Computed values

At the r2SCAN level, VNiB3 (Cmcm) shows a calculated density of 6.02 g/cm^3, an energy above the convex hull of competing phases of -5 meV atom⁻¹, a cohesive energy of 6.15 eV atom⁻¹ and a N(E_F) of 0.37 per eV per atom.
According to r2SCAN, CoSiSe (P21/c) has a calculated density of 6.16 g/cm^3 and a cohesive energy of 4.28 eV atom⁻¹.
At the r²SCAN+U level, triclinic Cs₂NiO₃ (P1̄) shows a calculated density of 4.76 g/cm^3 and an energy above the convex hull of competing phases of 72 meV atom⁻¹.
At the r2SCAN level, orthorhombic Tl₃TcO₅ (Pmma) shows a calculated density of 7.59 g/cm^3, an energy above the convex hull of competing phases of 19 meV atom⁻¹ and a cohesive energy of 4.14 eV atom⁻¹.
According to r2SCAN, monoclinic divanadium pentoxide (C2/m) has a calculated density of 3.14 g/cm^3, an energy above the convex hull of competing phases of 31 meV atom⁻¹ and a cohesive energy of 5.81 eV atom⁻¹. In experiments on V2O5 (orthorhombic, Pmmn), the density is 3.36 g/cm³ and the cohesive energy is 3802 kJ/mol (atomization energy at 0 K).
At the r2SCAN level, monoclinic CaTaSiO₅ (C2/c) shows a calculated density of 5.54 g/cm^3, an energy above the convex hull of competing phases of 115 meV atom⁻¹ and a cohesive energy of 6.68 eV atom⁻¹.
At the r2SCAN level, Li2Rh4Sn3 (R-3m) shows a calculated density of 8.82 g/cm^3, an energy above the convex hull of competing phases of 44 meV atom⁻¹, a cohesive energy of 4.36 eV atom⁻¹ and a N(E_F) of 0.52 per eV per atom.
At the r²SCAN+rVV10 level, orthorhombic Hf₂NbO₆Br (Cmcm) shows a calculated density of 6.72 g/cm^3, an energy above the convex hull of competing phases of 106 meV atom⁻¹ and a cohesive energy of 7.03 eV atom⁻¹.
According to r²SCAN+U, orthorhombic Rb₂CeF₆ (Cmcm) has a calculated density of 4.52 g/cm^3 and an energy above the convex hull of competing phases of -26 meV atom⁻¹.
At the r²SCAN+rVV10 level, beta-CsCoO₂ shows a calculated density of 5.05 g/cm^3, an energy above the convex hull of competing phases of -1 meV atom⁻¹ and a cohesive energy of 4.36 eV atom⁻¹.
At the r2SCAN level, MgBeO2 (I-42d) shows a calculated density of 3.00 g/cm^3, an energy above the convex hull of competing phases of 150 meV atom⁻¹ and a cohesive energy of 5.62 eV atom⁻¹.
According to r²SCAN+rVV10, orthorhombic Li₂MnPO₃N (Pmn2₁) has a calculated density of 3.27 g/cm^3, an energy above the convex hull of competing phases of 131 meV atom⁻¹ and a cohesive energy of 4.91 eV atom⁻¹.
At the r²SCAN+rVV10 level, tetragonal ordered Mg₀.₅Zn₀.₅S (I4̄2d) shows a calculated density of 3.06 g/cm^3, an energy above the convex hull of competing phases of 42 meV atom⁻¹ and a cohesive energy of 3.71 eV atom⁻¹.
At the r2SCAN level, trigonal Li₂EuO₂ (P3̄m1) shows a calculated density of 5.69 g/cm^3, an energy above the convex hull of competing phases of 86 meV atom⁻¹, a cohesive energy of 4.52 eV atom⁻¹ and a N(E_F) of 0.16 per eV per atom.
According to r2SCAN, orthorhombic FeCoNiGe (Pmn2₁) has a calculated density of 8.74 g/cm^3, an energy above the convex hull of competing phases of 124 meV atom⁻¹, a cohesive energy of 4.60 eV atom⁻¹ and a N(E_F) of 0.41 per eV per atom.
According to r2SCAN, BaPtGe2Sb (I4mm) has a calculated density of 8.40 g/cm^3, a cohesive energy of 4.32 eV atom⁻¹ and a N(E_F) of 0.25 per eV per atom.